Computed values

- ordered W₀.₅Mo₀.₅Si(1 1 0) slab in P4mm, film thickness 8.9 Å: HSE06 hybrid DFT work function Φ 4.5 eV
- Cu2 S5 Sr2 U1(0 1 0) slab in C2/m, film thickness 5.9 Å: HSE06 hybrid DFT (remark: doubtful) IP 4.3 eV
- Ge3 La3 Sc2 in P6₃/mcm, neutral N interstitial (Nᵢ), 32-atom supercell, referenced to the pure elements: r2SCAN meta-GGA formation energy -3.2 eV
- ordered In₀.₇₅Al₀.₂₅Sb in P3m1, neutral In on the Al site (InAl), 32 atoms/cell: r2SCAN meta-GGA mean outward relaxation of the nearest neighbours around the defect 0.109 Å, maximum host-atom displacement 0.127 Å
- ordered Cs₀.₅Rb₀.₅GdSe₂ in P2/m: MS-PBEl largest on-site spin moment 6.836 μ_B
- HfNi2Si2 in I4/mmm: HSE06 hybrid DFT mean density of states in a window of roughly ±0.4 eV centred on EF 0.368 states/eV per atom
- Ag4Al3 in C2/m, (100) surface, 11.0 Å film: HSE12s computed VBM–CBM gap 0.0 eV
- Ag1 Cu8 in R3̄: r²SCAN+D4 average volume per atom 12 Å^3/atom
- ordered Sc₀.₅In₀.₅N in C2/c, C on the N site (CN) (next to 3 In and 3 Sc), 1 out of 16: r2SCAN meta-GGA a-axis length 11.25 Å, b 6.467 Å, c-axis length 5.636 Å, ⟨d⟩ from the doped site to its 6 NNs 2.306 Å, volume change per atom 0.733 %
- S1 Se5 Sn3 in P31m: DFT-LDA average volume per atom 24 Å^3/atom
- As2 In4 N1 P1 in P4̄2m, neutral In monovacancy (VIn), 32 atoms/cell: r2SCAN meta-GGA mean density of states in a window of roughly ±0.4 eV centred on EF 0.335 states/eV per atom
- Cl4 O1 Ru1 Tl1 in C2/m: DFT-LDA mean density of states in a window of roughly ±0.2 eV centred on EF 0.377 states/eV per atom
- Ag1 In1 La1 Mg1 in F4̄3m: r²SCAN+SOC mean density of states in a window of roughly ±0.2 eV centred on EF 0.409 states/eV per atom, mean carrier speed at the Fermi energy 6.698 10⁵ m/s
- C1 N2 Zr3 in P6̄m2, neutral Zr monovacancy (VZr) (site 3 of 4), 36 atoms/cell: r2SCAN meta-GGA mean outward relaxation of the nearest neighbours around the defect 0.104 Å, maximum host-atom displacement 0.108 Å
- Ta4AlC3 in P63/mmc, Ru substituting for Ta (6-fold site), 3.12% Ru: mBEEF mean density of states in a window of roughly ±0.4 eV centred on EF 0.299 states/eV per atom
- Ga2 S1 Te2(1 0 0) slab in Imm2, film thickness 10.3 Å: DFT (PBEsol) EA 4.1 eV
- K2 Na1 Nb1 Se4(1 0 0) slab in I4̄2m, film thickness 12.0 Å: DFT (PBEsol) surface energy per unit area 0.2 J/m²
- cubic chromium mononitride(0 0 1) slab, film thickness 18.2 Å: DFT (PBEsol) (remark: not the ground state; doubtful: the cell isn't fully relaxed) computed VBM–CBM gap 0.0 eV
- CuInSn in F-43m, (110) surface, 4.5 Å film: PET-OMAD-S (machine-learned potential) surface energy per unit area 0.7 J/m²
- La3 N6 Ta2(1 0 1) slab in I4/mmm, film thickness 11.9 Å: BEEF-vdW work function Φ 2.8 eV
- C2 N2 Ti3 V1 in P4/mmm: r2SCAN meta-GGA a-axis length 4.221 Å, c-axis length 4.264 Å
- CaZn3Ga in I4mm, (100) surface, 4.2 Å film: WC mean density of states in a window of roughly ±0.2 eV centred on EF 0.577 states/eV per atom
- TiNb2Ru4Al in R-3m, neutral Ru-on-Al antisite, 32-atom cell: DFT-LDA mean density of states in a window of roughly ±0.4 eV centred on EF 0.522 states/eV per atom
- Cu1 Sn4 in P4/nbm: PET-OMat-S (machine-learned potential) average volume per atom 24 Å^3/atom
- BaAg2HfSe4 in I222, (010) surface, 11.4 Å film: HSE06 hybrid DFT computed VBM–CBM gap 2.2 eV
- Al1 In1 O3 in R3c: DFT (PBEsol) enthalpy of formation -2.3 eV/atom
- D03 triiron aluminide, Ru on the Fe site (RuFe) (next to 8 Fe), 1 out of 24: r²SCAN+rVV10 mean density of states in a window of roughly ±0.4 eV centred on EF 0.764 states/eV per atom, spin polarization ratio near the Fermi energy -55.14 %, total magnetic moment per cell 58.98 μ_B, largest on-site spin moment 2.707 μ_B
- Fe1 Pt2 W1 in I4/mmm: DFT-LDA mean density of states in a window of roughly ±0.2 eV centred on EF 0.899 states/eV per atom, mean carrier speed at the Fermi energy 3.126 10⁵ m/s, spin polarization ratio near the Fermi energy -28.42 %, largest on-site spin moment 1.924 μ_B
- Hf1 Ni1 P1 in Pnma, neutral Ni on the P site (NiP), 24-atom supercell, referenced to the pure elements: DFT (PBEsol) formation energy 1.9 eV
- Ba1 Ca6 in R3̄: PET-MAD-S 1.6 (machine-learned potential) C44 6.40 GPa, ν (Hill average) 0.323, polycrystalline longitudinal sound velocity 3.621 km/s, polycrystalline transverse sound velocity 1.852 km/s, Debye temperature ΘD from the average sound velocity 173.1 K
- V3Co in Pm-3n, Li substituting for Co, 1 in 8: DFT (PBEsol) mean density of states in a window of roughly ±0.4 eV centred on EF 1.064 states/eV per atom
- tristrontium diarsenide(1 0 0) slab in Immm, film thickness 6.8 Å: HISS work function Φ 3.2 eV